DFT results

r2SCAN meta-GGA gives SrCaAu6 in Pm-3 an electric field gradient V_zz at Sr of 0.00 ×10²¹ V/m² and an electric field gradient V_zz at Ca of 0.00 ×10²¹ V/m².
r2SCAN meta-GGA gives La2Cu2AsO2Se in P4mm a lightness in the CIE L*a*b* color space of 54, an a* coordinate in CIELAB color space of -4, a b* (CIELAB color) of -5 and a CIELAB chroma C* of 6.
r2SCAN+rVV10 predicts that Ba1 Ca1 Ni1 in C2/m has a Ba-5d N(E_F) per eV per Ba atom of 0.83, a Ca-3d N(E_F) per eV per Ca atom of 0.40 and a Ni-3d N(E_F) per eV per Ni atom of 0.59.
r2SCAN meta-GGA predicts that B2 Co1 Ir1 Sc1 in I-4m2 has a B 2p orbital occupancy per atom of 2.6 and an occupied B 2p band centre relative to E_F of -4.06 eV.
r2SCAN+rVV10 predicts that Cl1 I2 Sb1 in Imm2 has a Sb 5s orbital occupancy per atom of 1.9, a centroid of the occupied Sb 5s PDOS (E_VBM = 0) of -8.11 eV, a Sb 5p orbital occupancy per atom of 2.3, an I 5p orbital occupancy per atom of 5.2, a centroid of the occupied I 5p PDOS (E_VBM = 0) of -1.66 eV and a Cl 3p orbital occupancy per atom of 5.4.
r2SCAN+rVV10 predicts that C2H3ClCu2N4S in C2/c has a Cu 3d orbital occupancy per atom of 9.7, a centroid of the occupied Cu 3d PDOS (E_VBM = 0) of -1.03 eV, a C 2p orbital occupancy per atom of 2.6, a centroid of the occupied C 2p PDOS (E_VBM = 0) of -6.19 eV, a N 2p orbital occupancy per atom of 3.1 and a centroid of the occupied N 2p PDOS (E_VBM = 0) of -6.06 eV.
r2SCAN+rVV10 gives C10H19N2O4P in P2_1 a mean atomic volume of 8.8 A^3/atom.
r2SCAN shifted to the HSE06 gap gives F3 Rb2 in Cmc2_1 an a-axis refractive index at 589 nm of 1.43, a b-axis refractive index at 589 nm of 2.72 and a refractive index n_c at 589 nm of 1.49.